{"formula": "Y3CuGeSe7", "sg": "P63, #173", "case": "Se vacancy (V_Se), Wyck. 6c, x/a = 0.09, y/b = 0.57, z/c = 0.75", "xc": "r²SCAN with HSE06 band edges", "remark": "further charges may be stable", "ε(+2/0) − Ev [eV]": 0.58, "Ec − ε(+2/0) [eV]": 1.48}
{"formula": "barium hexafluorostannate", "sg": "R-3, #148", "case": "Sn antisite on the Ba site (Sn_Ba)", "xc": "r²SCAN with HSE06 band edges", "remark": "further charges may be stable", "ε(+2/0) − Ev [eV]": 2.89, "Ec − ε(+2/0) [eV]": 4.96}
{"formula": "AgInTeS", "sg": "Cc, #9", "case": "N on the S site (N_S)", "xc": "r²SCAN+rVV10 with HSE06 band edges", "ε(0/−1) − Ev [eV]": 0.04, "Ec − ε(0/−1) [eV]": 1.11}
{"formula": "cotunnite HfO2", "sg": "Pnma", "case": "Eu on Hf's site", "xc": "r²SCAN with HSE06 band edges", "ε(0/−1) − Ev [eV]": 0.94, "Ec − ε(0/−1) [eV]": 4.04, "ε(−1/−2) − Ev [eV]": 3.89, "Ec − ε(−1/−2) [eV]": 1.09}
{"formula": "monoclinic lanthanum oxyorthosilicate", "case": "Mg on the La site (Mg_La), Wyckoff position 4e at (0.01, 0.12, 0.23)", "xc": "r²SCAN with HSE06 band edges", "ε(+2/+1) − Ev [eV]": 0.99, "Ec − ε(+2/+1) [eV]": 5.24, "ε(+1/−1) − Ev [eV]": 1.40, "Ec − ε(+1/−1) [eV]": 4.84}
{"formula": "BaLa2ZnO5", "sg": "I4/mcm, #140", "case": "H interstitial (H_i)", "xc": "HSE06", "ε(+1/−1) − Ev [eV]": 3.36, "Ec − ε(+1/−1) [eV]": 1.29}
{"formula": "Ba2MgMoO6", "sg": "Fm-3m, #225", "case": "H interstitial (H_i)", "xc": "r²SCAN with HSE06 band edges", "remark": "further charges may be stable", "ε(+1/0) − Ev [eV]": 2.75, "Ec − ε(+1/0) [eV]": 0.70}
{"formula": "Ge(SeO3)2", "sg": "P21/c, #14", "case": "Al on the Ge site (Al_Ge)", "xc": "HSE06", "ε(0/−1) − Ev [eV]": 0.78, "Ec − ε(0/−1) [eV]": 5.05}
{"formula": "SrMg2As2", "sg": "P-3m1", "case": "Sr vacancy", "xc": "r²SCAN+rVV10 with HSE06 band edges", "ε(0/−1) − Ev [eV]": 0.05, "Ec − ε(0/−1) [eV]": 1.90, "ε(−1/−2) − Ev [eV]": 0.20, "Ec − ε(−1/−2) [eV]": 1.75}
{"formula": "lanthanum selenite", "sg": "Pnma, #62", "case": "F on the O site (F_O), Wyck. 4c, x/a = 0.16, y/b = 0.25, z/c = 0.07", "xc": "DD-RSH-CAM", "ε(+1/0) − Ev [eV]": 3.11, "Ec − ε(+1/0) [eV]": 3.46, "ε(0/−1) − Ev [eV]": 3.58, "Ec − ε(0/−1) [eV]": 2.99}
{"formula": "Ba2(BO3)Br", "sg": "P-3m1", "case": "Br vacancy", "xc": "r²SCAN with HSE06 band edges", "ε(+1/0) − Ev [eV]": 3.13, "Ec − ε(+1/0) [eV]": 1.76, "ε(0/−1) − Ev [eV]": 4.36, "Ec − ε(0/−1) [eV]": 0.52}
{"formula": "CaCuAs", "sg": "P63/mmc", "case": "C on As's site", "xc": "HSE06", "ε(0/−1) − Ev [eV]": 0.00, "Ec − ε(0/−1) [eV]": 0.52}